With HSE06 hybrid DFT, we obtain for a (11-20)-oriented RhCoNiAl3 surface in P3m1 (slab thickness = 6.1 Å) a theoretical VBM–CBM gap of 0.00 eV.
When bulk TiRu (B2, Pm-3m) is measured, the band gap is 0 eV (a metal, no gap). With DFT (PBEsol), we obtain for the (110) surface of B2 TiRu in Pm-3m (10.8 Å film) a theoretical VBM–CBM gap of 0.00 eV.